| Crystal | Symmetry | Functional | Remark | Result |
|---|---|---|---|---|
| C27H20Br2O3 | P1 | r2SCAN+rVV10 | - | elastic stiffness constant C24 2.0 GPa; elastic stiffness constant C25 2.1 GPa; elastic stiffness constant C26 3.5 GPa; elastic stiffness constant C34 -2.4 GPa; elastic stiffness constant C35 0.3 GPa; elastic stiffness constant C36 -0.2 GPa |
| K₃Tb(PO₄)₂ | P2₁/m | r2SCAN | - | elastic stiffness constant C11 94.9 GPa; elastic stiffness constant C12 24.4 GPa; elastic stiffness constant C13 33.5 GPa; elastic stiffness constant C22 121 GPa; elastic stiffness constant C23 41.8 GPa; elastic stiffness constant C33 154 GPa |
| ZnRu₂O₆ | P4₂/mnm | r2SCAN | - | elastic stiffness constant C11 239 GPa; elastic stiffness constant C12 196 GPa; elastic stiffness constant C13 161 GPa; elastic stiffness constant C33 426 GPa; elastic stiffness constant C44 90.2 GPa; elastic stiffness constant C66 180 GPa |
| Ca₄MgIr | C2/c | r2SCAN | elastically unstable | elastic stiffness constant C11 46.7 GPa; elastic stiffness constant C12 12.6 GPa; elastic stiffness constant C13 15.3 GPa; elastic stiffness constant C22 41.4 GPa; elastic stiffness constant C23 15.6 GPa; elastic stiffness constant C33 49.0 GPa |
| Zn₂GaV₃O₁₁ | P-1 | r2SCAN | - | elastic stiffness constant C45 -4.5 GPa; elastic stiffness constant C46 -0.1 GPa; elastic stiffness constant C56 -2.9 GPa |
| Sc2MgAg3 | P4/mmm | r2SCAN | - | elastic stiffness constant C11 100 GPa; elastic stiffness constant C12 67.8 GPa; elastic stiffness constant C13 70.5 GPa; elastic stiffness constant C33 105 GPa; elastic stiffness constant C44 47.6 GPa; elastic stiffness constant C66 54.2 GPa |
| C₁₆H₂₀Cl₂NiO₁₀ | P-1 | r2SCAN+rVV10 | - | elastic stiffness constant C11 34.6 GPa; elastic stiffness constant C12 9.8 GPa; elastic stiffness constant C13 18.7 GPa; elastic stiffness constant C22 23.1 GPa; elastic stiffness constant C23 9.9 GPa; elastic stiffness constant C33 27.9 GPa |
| Sc2HfNi3 | Cmmm | r2SCAN | - | elastic stiffness constant C44 41.8 GPa; elastic stiffness constant C55 52.7 GPa; elastic stiffness constant C66 44.9 GPa |
| Ti₃NbIn₂ | Cmmm | r2SCAN | - | elastic stiffness constant C44 78.5 GPa; elastic stiffness constant C55 79.2 GPa; elastic stiffness constant C66 25.5 GPa |
| Zr₂Co₁₂P₇ | P-6 | r2SCAN | - | elastic stiffness constant C11 400 GPa; elastic stiffness constant C12 162 GPa; elastic stiffness constant C13 150 GPa; elastic stiffness constant C33 363 GPa; elastic stiffness constant C44 123 GPa |
| Ca₂ZnAsP | P2₁/m | r2SCAN | - | elastic stiffness constant C46 7.9 GPa |
| Gd3Sn7 | Cmmm | r2SCAN | - | elastic stiffness constant C44 33.2 GPa; elastic stiffness constant C55 59.1 GPa; elastic stiffness constant C66 35.4 GPa |
| Y₆Ni₂₀P₁₃ | P-6 | r2SCAN | - | elastic stiffness constant C11 293 GPa; elastic stiffness constant C12 127 GPa; elastic stiffness constant C13 108 GPa; elastic stiffness constant C33 265 GPa; elastic stiffness constant C44 77.6 GPa |
| SnSe | Cmcm | r2SCAN+rVV10 | elastically unstable | elastic stiffness constant C44 -4.6 GPa; elastic stiffness constant C55 11.2 GPa; elastic stiffness constant C66 -4.1 GPa |
| Sc₃PtAl₃Ge₂ | P-62m | r2SCAN | - | elastic stiffness constant C11 188 GPa; elastic stiffness constant C12 69.1 GPa; elastic stiffness constant C13 74.0 GPa; elastic stiffness constant C33 216 GPa; elastic stiffness constant C44 95.7 GPa |
| MnAsSe₄ | C2/m | r2SCAN+rVV10 | - | elastic stiffness constant C46 -5.0 GPa |
| C₁₂H₁₀N₂O | Pc | r2SCAN+rVV10 | - | elastic stiffness constant C11 20.2 GPa; elastic stiffness constant C12 9.6 GPa; elastic stiffness constant C13 7.4 GPa; elastic stiffness constant C22 19.4 GPa; elastic stiffness constant C23 12.5 GPa; elastic stiffness constant C33 16.4 GPa |
| Y₂CoIr₂ | Immm | r2SCAN | - | elastic stiffness constant C44 26.3 GPa; elastic stiffness constant C55 27.2 GPa; elastic stiffness constant C66 58.6 GPa |
| CaLaMg2 | Fm-3m | r2SCAN | - | elastic stiffness constant C11 43.3 GPa; elastic stiffness constant C12 24.7 GPa; elastic stiffness constant C44 30.9 GPa |
| BaCa₂Mg | P4mm | r2SCAN | - | elastic stiffness constant C11 24.6 GPa; elastic stiffness constant C12 11.7 GPa; elastic stiffness constant C13 14.9 GPa; elastic stiffness constant C33 16.7 GPa; elastic stiffness constant C44 14.4 GPa; elastic stiffness constant C66 17.9 GPa |
| Na3Sr | Immm | r2SCAN | - | elastic stiffness constant C11 12.5 GPa; elastic stiffness constant C12 7.7 GPa; elastic stiffness constant C13 7.7 GPa; elastic stiffness constant C22 16.1 GPa; elastic stiffness constant C23 3.0 GPa; elastic stiffness constant C33 15.0 GPa |
| CuAuAl₂ | Pmm2 | r2SCAN | - | elastic stiffness constant C11 122 GPa; elastic stiffness constant C12 111 GPa; elastic stiffness constant C13 95.5 GPa; elastic stiffness constant C22 153 GPa; elastic stiffness constant C23 99.7 GPa; elastic stiffness constant C33 266 GPa |
| SrCrTeO₆ | P312 | r2SCAN | - | elastic stiffness constant C11 231 GPa; elastic stiffness constant C12 115 GPa; elastic stiffness constant C13 54.5 GPa; elastic stiffness constant C33 116 GPa; elastic stiffness constant C44 41.4 GPa; elastic stiffness constant C15 -19.7 GPa |
| MgNb4O10 | P1 | r2SCAN | - | elastic stiffness constant C24 3.5 GPa; elastic stiffness constant C25 -1.0 GPa; elastic stiffness constant C26 -10.0 GPa; elastic stiffness constant C34 10.0 GPa; elastic stiffness constant C35 -7.9 GPa; elastic stiffness constant C36 30.8 GPa |
| Sc4Rh3Au | Pmmm | r2SCAN | - | elastic stiffness constant C11 214 GPa; elastic stiffness constant C12 103 GPa; elastic stiffness constant C13 106 GPa; elastic stiffness constant C22 213 GPa; elastic stiffness constant C23 98.7 GPa; elastic stiffness constant C33 216 GPa |
| K₃BiS₃ | P2₁3 | r2SCAN+rVV10 | - | elastic stiffness constant C11 37.5 GPa; elastic stiffness constant C12 9.9 GPa; elastic stiffness constant C44 9.9 GPa |
| Ca₅Si₂As₆ | Pbam | r2SCAN | - | elastic stiffness constant C44 30.9 GPa; elastic stiffness constant C55 25.1 GPa; elastic stiffness constant C66 43.7 GPa |
| Pd₅Se₂ | C2/c | r2SCAN | - | elastic stiffness constant C46 3.4 GPa |
| As₂Te₃O₁₁ | P-1 | r2SCAN+rVV10 | - | elastic stiffness constant C24 22.7 GPa; elastic stiffness constant C25 -7.6 GPa; elastic stiffness constant C26 -6.5 GPa; elastic stiffness constant C34 8.9 GPa; elastic stiffness constant C35 -12.0 GPa; elastic stiffness constant C36 -7.6 GPa |
| BaSb2Se4 | P21/c | r2SCAN+rVV10 | - | elastic stiffness constant C44 18.0 GPa; elastic stiffness constant C55 22.2 GPa; elastic stiffness constant C66 14.6 GPa; elastic stiffness constant C15 1.5 GPa; elastic stiffness constant C25 1.8 GPa; elastic stiffness constant C35 2.3 GPa |
| Ti₄VO₈ | P1 | r2SCAN+U | - | elastic stiffness constant C11 162 GPa; elastic stiffness constant C12 73.5 GPa; elastic stiffness constant C13 60.0 GPa; elastic stiffness constant C22 312 GPa; elastic stiffness constant C23 62.8 GPa; elastic stiffness constant C33 198 GPa |
| Hf₂Ni₁₂Si₇ | P-3 | r2SCAN | - | elastic stiffness constant C11 301 GPa; elastic stiffness constant C12 135 GPa; elastic stiffness constant C13 168 GPa; elastic stiffness constant C33 236 GPa; elastic stiffness constant C44 92.6 GPa; elastic stiffness constant C14 -10.4 GPa |